Computed values

| compound | system | theory | result |
|---|---|---|---|
| aqueous H2SO4 | singlet, protonated at sulfuryl O ×2; ligand, in any protonation state: sulfate | ωB97M-V/SMD//B3LYP-D4 with no outer waters | intrinsic atomic orbital charge on the most negative donor atom -0.96 e; intrinsic atomic orbital charge on the most positive H 0.455 e |
| aqueous C6H16NO3⁺ | singlet, protonated at alcohol O ×3 and amine N; ligand, in any protonation state: triethanolamine | ωB97M-V/SMD//B3LYP-D4 with no outer waters | intrinsic atomic orbital charge on the most negative donor atom -0.65 e; intrinsic atomic orbital charge on the most positive H 0.415 e |
| C6H4NO2⁻ in aqueous solution | singlet; ligand, in any protonation state: picolinate | ωB97M-V/SMD//B3LYP-D4 with no outer waters | intrinsic atomic orbital charge on the most negative donor atom -0.77 e |
| aqueous C6H19N4⁺ | singlet, protonated at amine N; ligand, in any protonation state: triethylenetetramine | ωB97M-V/SMD//B3LYP-D4 with no outer waters | intrinsic atomic orbital charge on the most negative donor atom -0.71 e; intrinsic atomic orbital charge on the most positive H 0.346 e |
| C3H5O3⁻ in aqueous solution | singlet, protonated at alcohol O; ligand, in any protonation state: L-lactate | ωB97M-V/SMD//B3LYP-D4 with no outer waters | intrinsic atomic orbital charge on the most negative donor atom -0.77 e; intrinsic atomic orbital charge on the most positive H 0.384 e |
| C7H6NO4⁺(aq) | singlet, protonated at carboxyl O ×2 and ring N; ligand, in any protonation state: dipicolinate | ωB97M-V/SMD//B3LYP-D4 with no outer waters | intrinsic atomic orbital charge on the most negative donor atom -0.55 e; intrinsic atomic orbital charge on the most positive H 0.451 e |
| aqueous C7H5O2⁻ | singlet; ligand, in any protonation state: benzoate | ωB97M-V/SMD//B3LYP-D4 with no outer waters | intrinsic atomic orbital charge on the most negative donor atom -0.78 e |
| water-solvated CH4O3S | singlet, protonated at sulfuryl O; ligand, in any protonation state: methanesulfonate | ωB97M-V/SMD//B3LYP-D4 with no outer waters | intrinsic atomic orbital charge on the most negative donor atom -0.98 e; intrinsic atomic orbital charge on the most positive H 0.446 e |
| C5HF6O2⁻ in aqueous solution | singlet; ligand, in any protonation state: hexafluoroacetylacetonate | ωB97M-V/SMD//B3LYP-D4 with no outer waters | intrinsic atomic orbital charge on the most negative donor atom -0.64 e |
| C2H8NO⁺(aq) | singlet, protonated at alcohol O and amine N; ligand, in any protonation state: ethanolamine | ωB97M-V/SMD//B3LYP-D4 with no outer waters | intrinsic atomic orbital charge on the most negative donor atom -0.66 e; intrinsic atomic orbital charge on the most positive H 0.414 e |
| water-solvated C3H4N2 | singlet, protonated at ring N; ligand, in any protonation state: pyrazole | ωB97M-V/SMD//B3LYP-D4 with no outer waters | intrinsic atomic orbital charge on the most negative donor atom -0.34 e; intrinsic atomic orbital charge on the most positive H 0.366 e |
| aqueous C3H7NO2S | singlet, protonated at amine N and thiol S; ligand, in any protonation state: L-cysteinate | ωB97M-V/SMD//B3LYP-D4 with no outer waters | intrinsic atomic orbital charge on the most negative donor atom -0.75 e; intrinsic atomic orbital charge on the most positive H 0.388 e |
| water-solvated C2H8N2 | singlet; ligand, in any protonation state: ethylenediamine | ωB97M-V/SMD//B3LYP-D4 with no outer waters | intrinsic atomic orbital charge on the most negative donor atom -0.72 e; intrinsic atomic orbital charge on the most positive H 0.289 e |